Computed values

Crystal & Space group & System & Method & V/N [Å^3/atom] \\
\hline
Cr$_{2}$TiNbHf$_{2}$N$_{6}$ & C2, #5 & - & HSE06 hybrid DFT & 10.5 \\
ScHf$_{3}$Ti$_{2}$ & P$\bar{6}$2m, #189 & - & r2SCAN meta-GGA & 20.9 \\
RbTlAu$_{2}$I$_{4}$ & I222, #23 & - & r2SCAN0 & 41.0 \\
MgZn$_{7}$S$_{4}$O$_{4}$ & Cm, #8 & - & r2SCAN meta-GGA & 15.4 \\
Ga2AsSb & P3m1 & +2.4% uniaxial strain along [11-20] & r2SCAN meta-GGA & 26.1 \\
ordered Ge$_{0.5}$Si$_{0.5}$C & P$\bar{4}$m2, #115 & at 4 GPa & GFN1-xTB (tight binding) & 11.5 \\
H$_{4}$SnNCl$_{3}$ & R3, #146 & - & HSE06+D3 & 20.1 \\
Ir6Ge2Si & P-6 & - & DFT (PBEsol) & 14.4 \\
IrPS & P2$_{1}$3, #198 & - & DFT (PBEsol) & 14.9 \\
PdAgZn & I4mm, #107 & - & AM05 & 14.8 \\
inverse spinel magnesium orthostannate & Imma, #74 & - & MACE-MPA-0 (machine-learned potential) & 12.0 \\
Pt$_{4}$GaSi & P4/mmm, #123 & - & WC & 15.8 \\